Computed values

According to HSE06 ΔSCF on r²SCAN+rVV10 geometries, an F atom (bonded to Al of the surface) of reacted HF (split into F (on Al) and H (on O)) on amorphous Al2O3 surface at a coverage of 7.2 OH per nm² (coverage 0.90 per nm²) (remark: not checked against measurements; one small patch, and a learned potential made the glass; the surface is metastable, as it has a lower form; other products may be lower) has a F 1s XPS chemical shift referenced to the F atom bonded to H in the free HF molecule of -4.45 eV.

According to r²SCAN+rVV10, MoCl5 adsorbed on a full inhibitor layer of CF3COOH (bound by CF3COOH + OH* → C2O2F3* + H2O; 3.4 per nm²) on amorphous SiO2 with 4.1 OH per nm² (1.45 nm² cell) (remark: one patch of a glass that a learned potential made; the slab has a lower form) has a shortest distance from the molecule's Mo to an inhibitor's O of 2.31 Å, a z-position of the precursor Mo relative to the top heavy atom of the undisturbed layer of -0.4 Å and a net Bader charge of the adsorbed molecule of 0.00 e.

At the binary-encounter-Bethe (BEB) theory on Hartree-Fock orbitals with an ωB97M-V threshold level, gaseous GeMeI3 (name: triiodo(methyl)germane) (remark: not checked against measurements) shows a maximum total electron ionization cross section σ_max of 21.2 Å² and an electron energy at the ionization cross section maximum of 56 eV.

At the HSE06 ΔSCF on r²SCAN geometries level, the complex formed by nitrogen at an interstitial site and arsenic substituting for silicon (N_i–As_Si) in 4H-SiC (4H polytype, charge 0, on the Si site with 4 C at 1.89 to 1.90 Å, atom: C with 1 N at 1.42 Å, 2 Si at 1.85 to 1.86 Å and 1 As at 1.88 Å, 1.4 Å from the defect) (remark: such values missed their lab check) shows a C 1s binding energy shift with respect to the corresponding site in the pristine bulk of 0.81 eV and a ΔE_B(C 1s) relative to the perfect-crystal C site average of 0.84 eV.

At the DFT-PBEsol level, a fully strained (unrelaxed in-plane) epitaxial Pt layer on Pd(100) (remark: the same calculation in r2SCAN+rVV10 missed its lab check on wetting; the program warned about an electronic state) shows an adsorption energy per atom of the first monolayer, free-atom reference (positive = exothermic) of 6.31 eV.

At the HISS level, F on O's site in amorphous In-Zn oxide (In:Zn = 1:3) (at an O site originally bonded to In at 2.08 Å, In at 2.11 Å, Zn at 2.15 Å, In at 2.35 Å) (remark: a learned potential made the glass; not checked against measurements; one site in one model) shows an E_CBM - E(1+/1-) of -1.50 eV.

According to optB88-vdW//rev-vdW-DF2, CH3CH2CH2* → CH3CH2CH* + H* on C49 TiSi2(021) (Si-terminated, a < c < b setting) (remark: the same calculation in rev-vdW-DF2 missed its lab check) has a reaction barrier measured from the adsorbed reactant of 0.95 eV.

According to PBEsol on r²SCAN geometries, the model's 3 O atoms bonded to two Al and one Mo in the amorphous Al2O3 in a stack of pair of Mo(110) electrodes separated by amorphous Al2O3 (remark: atoms' shifts narrowly missed their lab check; one small model of the interface; the stack has a lower, rebuilt form; the shift's zero is unsure by a few tenths of an eV) has an average O 1s binding energy shift without final-state screening, with zero at the mean line in amorphous Al2O3 at a distance of 3 to 5.5 Å from the metal of -0.19 eV, a minimum initial-state O 1s binding energy minus the mean value in the amorphous Al2O3 layer 3–5.5 Å from the metal of -0.26 eV and a maximum initial-state O 1s core-level shift relative to the mean line in amorphous Al2O3 3 to 5.5 Å from the metal of -0.06 eV.